| Compound | Symmetry | System | Method | Remark | Result |
|---|---|---|---|---|---|
| CSi | P63mc | S on C's site at the quadruple Shockley stacking fault (4,4) on (0001), polytype 4H, Zhdanov numbers along the outward normal of the Si face, net charge 0 | r²SCAN (VASP) | the charge may not stay on the guest | net atomic charge of S from Bader analysis, site nearest the fault plane -1.6 e; distance from S on the site closest to the fault plane to its nearest Si neighbor 2.191 Å; off-center displacement of S at the site closest to the fault plane 0.02 Å; Bader charge of S far from the fault -1.6 e; d_min(S–Si) far from the fault 2.161 Å; off-center displacement of S far from the fault 0.07 Å |
| aqueous cleavage of the Si-Si bond of SiH(OSiH3)2-SiH3 (a cluster model of silicon's native oxide) by HF with H3O⁺ | - | microsolvated by 3 additional H2O, c(preassociated etchant) = 1 mol/L, associative path | ωB97M-V/C-PCM//B3LYP-D4 | this method missed its lab check; the change with temperature is unreliable | decadic logarithm of the Eyring–Polanyi rate per bond in s⁻¹ at 80 °C with the pre-formed etchant complex at 1 mol dm⁻³ -10.3 |
| clean AlN(000-1) surface with aluminum adatoms in a (2×2) arrangement | - | reaction NH2N(CH3)2(g) → NH2* + N(CH3)2* (dissociative adsorption; NH2 goes to the N rest atom and N(CH3)2 to the Al adatom) at an adatom and the nearest rest atom (bare Al and bare N), in-plane supercell area 1.00 nm² | rev-vdW-DF2//r²SCAN+rVV10 | r2SCAN+rVV10 missed its lab check on barriers | Ea from the adsorbed state 1.28 eV; saddle-point energy relative to the separated reactants -0.97 eV |
| OH/H-terminated Si0.5Ge0.5(100) (OH on Si and H on Ge of each dimer, alternating sides along the row) | - | C atom (in C8H25HfN4; bonded to 3 H and N; C-N 1.46 Å; one of 2 alike) of reacted Hf(NMe2)4 (turned into C8H25HfN4 (with H from the slab, on O)), θ = 0.82 nm⁻² | r²SCAN+rVV10 | one random arrangement of the alloy; other products may be lower | d_min(C–H) 1.09 Å; longest C-H bond distance 1.10 Å; height above the topmost non-hydrogen atom of the adsorbate-free surface 2.7 Å |
| clean m-HfO2(-111) | - | Ti atom (in C9H21O3Ti; bonded to 3 O, and to 2 O of the surface) of the adsorbed product of the step Ti(OiPr)4 → Ti(OiPr)3* + OiPr*, θ = 0.76 nm⁻² | PBEsol ΔSCF on r²SCAN+rVV10 geometries | its lab check passed, but had no case like this; its calibration, in a metal, may not carry over; the product may have lower forms; less sure, as electrons probably drifted into a level that the hole pulls down; less sure for a transition metal in a compound | Ti 2p3/2 binding energy (referenced to the vacuum level of the adsorbate-free surface, calibrated to one measured line) 462.48 eV |
| bixbyite In2O3 | - | In-site Rh, In site with 6 O ligands, mean bond length 2.18 Å, net spin moment 2 μB when the charge is +2 and 1 μB when it is +1 | HISS | the carrier changes its orbital on the way; such barriers missed their lab check, and real ones can be far lower | Marcus barrier for electron capture in charge state +2 1.14 eV |
| the reaction HCOOH* → HCO* + OH* on Mo(321) precovered with 5.4 I per nm² | - | 1.11 nm² cell | harmonic transition-state theory on RPBE//rev-vdW-DF2 | the layer rearranges into a higher form than its reference, and a lower one may exist; any barrier to entering the layer is left out | log10(reaction probability per collision from the gas) at 300 °C, site blocking by the layer ignored -15.8 |
| C-doped InP (F-43m, 3.1×10²⁰ cm⁻³, 1.56% of In sites substituted) | - | neutral dopant in a periodic supercell, lattice parameters fixed at undoped r2SCAN+rVV10 values, 3m site symmetry | DFT-r2SCAN | not checked against measurements; another form is close in energy, and other methods may prefer it | mean bond distance between the carbon atom and its first neighbours 2.174 Å; distance from C to its closest neighboring atom 1.865 Å; longest C nearest-neighbor bond length 3.099 Å; C offset from the regular lattice position 0.71 Å; magnetic moment per dopant atom 1 μ_B; mean radius R1 of the replaced atom's first coordination shell in the dopant-free host 2.549 Å |
| pristine Ru(0001) | - | band of the antisymmetric N-C stretch of CH bonded to two C and N (mixed with the rock of CH3 bonded to C; one mode per cell) at the reacting site after the step SiH3(NiPr2) → SiH3* + NiPr2*, 1.0 nm² per periodic cell | r²SCAN+rVV10 | not checked against measurements; the product may have lower forms | infrared intensity per cell for polarization perpendicular to the surface 0.0 km/mol |
| amorphous InGaZnO4 of low density (5.24 g/cm³) | - | In atom (neighbours O at 1.98, 2.06 and 2.09 Å; H at 1.90 Å; nearest metal Zn at 3.31 Å; 1.9 Å from the defect) at an O vacancy holding one H (charge 0; as H on metal; the missing O was bonded to 2 In, 1 Ga and 1 Zn; nearest metals Zn at 1.7 Å, Ga at 1.9 Å, In at 2.3 Å, In at 2.6 Å and In at 3.9 Å) | LAK on r²SCAN geometries | not checked against measurements; a learned potential made the glass; the isotropic part lacks core polarization; this form is never the stable one in HSE06 | Fermi contact term for ¹¹⁵In 440 MHz; ¹¹⁵In HFCC (smallest-magnitude principal component) 406 MHz; intermediate-magnitude principal value of the ¹¹⁵In hyperfine tensor 408 MHz; principal ¹¹⁵In hyperfine coupling constant of greatest magnitude 506 MHz |
| Si (001) (2×1 phase, H-capped elsewhere) | - | band of the symmetric Ge-H stretch of GeH3 bonded to Sn (one mode per cell) at the reacting site after the step Ge2H6(g) → GeH3* + GeH3* (at the two atoms of one dimer (bare Si and bare Sn)), 2.4 nm² per periodic cell | rev-vdW-DF2 | not checked against measurements; the product may have lower forms | infrared intensity per cell for polarization perpendicular to the surface 40 km/mol |
| NNb | P-6m2 | Na diffusion by exchange with a vacancy, on the Nb sublattice, in a pair with one Nb vacancy | PBEsol on r²SCAN geometries | the same calculation in r2SCAN missed its lab check; a structure wasn't relaxed in its final electronic state | extrinsic diffusion activation energy (fixed vacancy concentration) 2.00 eV |
| a-C:H (36 at.% H, C96H54) | - | reaction C-C + HBr → C-Br + H-C of one molecule with one C-C bond, TS, typical 1.58 Å C–C bond with attacked C (2 H, 2 C) and leaving C (1 H, 3 C, angles to the bond 101°, 106°, 113°) | r²SCAN+rVV10 | the glass is a bond-switching model; the highest of 2 saddles | imaginary frequency (rest of the glass fixed) 168 cm^-1; d(C_attacked–C_leaving) 2.33 Å; distance between the attacked C and the Br of the molecule 3.10 Å; Br(molecule)–H(transferred) distance 1.57 Å; distance between the leaving C and the transferred H 2.51 Å |
| Si-on-Hf substitutional defect near the amorphous HfO2/amorphous InGaZn4O7 heterointerface | - | 5.4 Å into the amorphous HfO2 from interface 1, at a site bonded to 7 O, Fermi level at the VBM of amorphous InGaZn4O7, against Si and hcp Hf | HISS | one site in one model; not converged with the cell's size; a hybrid's energy for a metal is a doubtful reference; not checked against measurements | ΔEf, charge state 0 2.94 eV |
| β-Ga2O3 | - | Ga-site Ce, octahedral Ga site, +1 charge state, phonon-carrier scattering neglected, defect concentration 1×10²⁰ cm⁻³, lattice parameters b < c < a | HSE06 (partly with r²SCAN force constants) + T-matrix and Boltzmann transport | the same calculation in r2SCAN missed its lab check on dopants that give free carriers; the defect's scattering is probably a little low | lattice thermal conductivity along the a axis at 300 K 9.08 W m⁻¹ K⁻¹; b-axis lattice thermal conductivity κ_lat at 300 K 14.8 W m⁻¹ K⁻¹; κ_lat normal to the ab plane at 300 K 11.9 W m⁻¹ K⁻¹ |
| amorphous InZnO_x (In/Zn = 1/2) | - | O atom (bonded to 2 In and 2 Zn; 2.97 Å from the defect) at an O vacancy (charge 0; the missing O was bonded to 2 In and 2 Zn; nearest metals Zn at 1.7 Å, In at 2.1 Å, In at 2.1 Å, Zn at 2.7 Å and Zn at 3.3 Å) | LAK on r²SCAN geometries | such values missed their lab check; a learned potential made the glass; it may ionize in a larger cell | oxygen-17 quadrupolar coupling C_Q 2.26 MHz |
| amorphous SiO2 with 4.1 OH/nm² | - | band of the O-H stretch of weakly hydrogen-bonded OH bonded to Si (one mode per cell) at the reacting site after the step O-H* + O-Hf(NEtMe)3* → (O)2Hf(NEtMe)2* + HNEtMe (earlier: Hf(NEtMe)4 binds at O-H and loses NEtMe as HNEtMe), 1.5 nm² per periodic cell | DFT-PBEsol | not checked against measurements; one small patch, and a learned potential made the glass; the product may have lower forms | infrared intensity per cell for polarization perpendicular to the surface 0.0 km/mol |
| (101) facet of anatase TiO2, fluorinated with 10.3 F per nm² | - | reaction TiH2* + F* + SiH4(g) → TiH3* + SiH3F(g) at a top Ti atom (originally bonded to 4 O and 2 F), 1.16 nm² slab cell | rev-vdW-DF2//r²SCAN+rVV10 | not checked against measurements; a state may be metastable | reaction energy for uptake of the ligand 1.38 eV |
| (110) facet of MgF2 | - | ligand transfer F* + SiCl4 → Cl* + SiFCl3, which hands Cl to a top Mg atom (originally bonded to 5 F), 1.58 nm² slab cell | HSE06-D3(BJ)//r²SCAN+rVV10 | not checked against measurements; the ligand ends on another atom | reaction energy at infinite separation of both reactants and products -0.21 eV; energy to desorb the gaseous product 0.26 eV |
| wurtzite ZnO | P63mc | In on Zn's site next to a vacancy of O, net spin 1 μB at charge +2 and 0 μB at charge +1 | DFT-HSE06 | one charge is never the lowest (negative U); the pair isn't bound at some charges; such values missed their lab check | FWHM at 0 K of the luminescence from electron capture by a centre of charge +2 0.37 eV |
| interstitial H near the interface of HfO2 on In-terminated InAs(001) | - | 1.8 Å into the InAs from interface 1, the upper cation-terminated (001) face of InAs against HfO2, bonded to 1 O at charge +1, bonded to 1 In at charge -1 | DFT-HSE06 | one site in one model; one charge is only metastable; this method missed its lab check | Et − Ev (0/-1), InAs 0.37 eV; (0/-1) charge transition level below the CBM of InAs -0.13 eV; (0/-1) charge transition level above the a-HfO2 VBM 2.85 eV; (0/-1) charge transition level below the CBM of amorphous HfO2 2.70 eV |
| B-for-Si substitutional defect at the coincidence heterointerface between C54 TiSi2(001) and N-terminated TiN(111) | - | substituting for Si 1.0 Å from the interface plane, 1 solute per 1.38 nm², 7:19 surface-cell match, 4.2° rotation, TiN strained -3.1% and -3.6%, a < b < c setting | DFT-r2SCAN | not checked against measurements; an idealized interface, with no sites tried inside the TiN | energy change on moving the solute from a substitutional site in bulk TiSi2 to the segregation site -1.58 eV |
| Al on Si's site near the interface of SiO2 on the polar faces of 4H-SiC | - | 0.6 Å into the 4H-SiC from interface 1, the Si face, (0001), of 4H-SiC against SiO2, at a site bonded to 3 C + 1 O | HISS | one site in one model; shallow levels aren't counted | favoured charge state with the Fermi energy at the 4H-SiC VBM 0.00 e; lowest-formation-energy charge state at the 4H-SiC conduction band minimum -1 e |
| clean platinum (111) surface | - | ordered monolayer of the carboxylic acid C12H22O2 (R-COOH → RCOO* + ½ H2, R = undec-10-enyl), 5 × 10¹⁴ molecules/cm², 1 per cell | rev-vdW-DF2 | this kind of calculation missed its lab check | ML thickness (top atom of uncoated substrate to top atom of film, leaving out H) 14.8 Å |
| the reaction AlH3(N(CH3)3)* → AlH2(N(CH3)3)* + H* on Al/Ni-terminated NiAl(110) precovered with 3.2 PF3 per nm² | - | 0.94 nm² cell | optB88-vdW//rev-vdW-DF2 | the same calculation in rev-vdW-DF2 missed its lab check on clean surfaces' barriers | transition-state energy relative to the adsorbed reactant 0.03 eV; apparent activation barrier, referenced to the gas-phase reactant -2.03 eV; change in apparent activation energy relative to the clean surface, both measured from the gas phase -0.31 eV |
| 16-formula-unit anatase TiO2 cell containing 1 substitutional Dy_Ti and 1 interstitial H_i | - | lowest-energy configuration located, no residual stress, space group Pm, ideal anatase a ≤ b, single domain, 0 K, constant-strain (clamped) conditions | r²SCAN+rVV10 with PBEsol's Born charges and ε∞ | this method missed its lab check; functionals disagree on whether it's polar | secant permittivity along a between ±1 MV/cm 53.6; induced polarization P_ind (1 MV/cm, E ∥ a) 4.66 μC/cm2; ESD at 1 MV/cm along a 2.31 J/cm³ |
| intermediate in the aqueous cleavage of the Si-B bond of SiH2(OH)-BH3⁻ (a cluster model of boron-doped silicon) by water (helped by NH3) | - | 3 further explicit waters, etchant at 1 mol/L, direct path with no adduct; at this point: with the bond whole | B3LYP-D4/C-PCM | - | r(Si–B_leaving) 2.404 Å |
| wurtzite GaN | P63mc | Ga-site Ca neighboring N-site P, total magnetic moment 0 μB for q = +1 and 1 μB for q = 0, metastable configuration at q = +1 | DFT-HSE06 | it has rearranged away from the named sites | generalised configuration coordinate offset ΔQ between the +1 and 0 charge states 12.96 amu^½ Å; largest atomic displacement between the +1 and 0 charge states 1.02 Å |
| aqueous scission of the Si-Si bond in SiH(OH)-Si by water, assisted by H3PO4, on the edge of a 10-atom silicon cage terminated with H, a cluster model of Si (100) | - | 3 extra explicit H2O, [etchant] = 1 M, associative pathway | LC-ωPBE-D3(BJ)/SMD//B3LYP-D4 | this method missed its lab check; the change with temperature is unreliable | lg(k/s⁻¹) per bond from Eyring theory at 80 °C and c(etchant) = 1 mol/L -5.5; lg(k/s⁻¹) per bond from Eyring theory at 160 °C and c(etchant) = 1 mol/L -4.2 |
| N2OSi2 | Cmc21 | Si-site Bi, charge -2, spin 1/2, about C1 symmetry, nucleus: O with 2 Si at 1.61 to 1.66 Å, 5.27 Å from the atom with the most spin | PBEsol on HSE06 geometries | this charge is never the stable one | ¹⁷O A_iso -5.56 MHz; axial component of the ¹⁷O hyperfine tensor, (A∥ − A_iso)/2 -1.21 MHz; nuclear quadrupole coupling constant of ¹⁷O -4.61 MHz; net spin within the atom's Voronoi cell 0.009 electrons |
| amorphous GaZnO_x (Ga/Zn = 1/1) | - | Zn atom (bonded to 4 O; 2.52 Å from the defect) at interstitial H (charge -1; as a hydroxyl; nearest metals Zn at 2.5 Å, Ga at 2.6 Å, Ga at 2.6 Å, Zn at 2.7 Å and Zn at 2.9 Å) | HSE06 on r²SCAN geometries | such values missed their lab check; a learned potential made the glass; metals trap two of the electrons | C_Q(⁶⁷Zn) 18.6 MHz |
| amorphous In-Zn oxide (In:Zn = 5:1) | - | O atom (bonded to 3 In; 3.24 Å from the defect) at interstitial H (charge -1; as a hydroxyl; nearest metals Zn at 2.4 Å, Zn at 2.4 Å, Zn at 2.5 Å, In at 2.5 Å and In at 3.1 Å) | DFT-r2SCAN | not checked against measurements; a learned potential made the glass; metals trap two of the electrons, and in HSE06 such forms are almost never as stable as charge +1; includes a lasting rearrangement of the glass; without the cell's charged background, about 0.2 eV higher per unit of positive charge; with the core hole its sign may differ | initial-state oxygen 1s core-electron binding energy minus its mean value in the film without defects -0.43 eV; ΔEB(O 1s, initial state) with respect to the same site in the defect-free cell 0.07 eV |